Calculated properties

formula; symmetry; case; theory; result
rhombohedral In4NPAs2; R3m; [1-100] axis strained uniaxially by -2%; HISS; V/N 23.6 Å^3/atom
body-centered tetragonal In; -; [001] axis strained uniaxially by +1%; PBEsol; "ρλ figure of merit for basal-plane transport 7.490 10⁻¹⁶ Ω m²; c-axis resistivity–mean free path product 6.965 10⁻¹⁶ Ω m²"
tetragonal Ta8Co3Si; P422; -; SevenNet-l3i5 (machine-learned potential); B0 206 GPa
hexagonal ZrAuAl; P6_3/mmc; -; LAK; DOS within ~0.2 eV of EF 0.629 states/eV per atom
hexagonal V4SnN2O; P-6m2; in the Ti4SnN2O lattice; HSE06; computed bandgap 0.00 eV
Sn3Si2C3; Fmm2; on the lattice of Ge3Si2C3; r2SCAN; lowest ω_opt(Γ) (< 0 if imaginary) 83.55 cm^-1
trigonal BaNbBiO6; P312; -; MS-PBEl; ΔHf -2.04 eV atom⁻¹
tetragonal Y2IrIn; P4/mmm; -; AM05; DOS within ~0.2 eV of EF 0.608 states/eV per atom